| Compound | Symmetry | System | Theory | Remark | Core-level As 3d binding-energy shift (relative to the perfect crystal) [eV] | Initial-state part of the As 3d shift (relative to the perfect crystal) [eV] | Final-state (screening) part of the As 3d shift (relative to the perfect crystal) [eV] |
|---|---|---|---|---|---|---|---|
| zinc-blende gallium arsenide | F-43m | tin–zinc complex (SnGa–ZnGa), charge 0, atom: As with 2 Ga at 2.44 Å, 1 Zn at 2.45 Å and 1 Sn at 2.58 Å, 2.5 Å from the defect | r²SCAN ΔSCF | such values missed their lab check; one k-point can split like atoms by about 0.3 eV | -0.01 | 0.00 | -0.01 |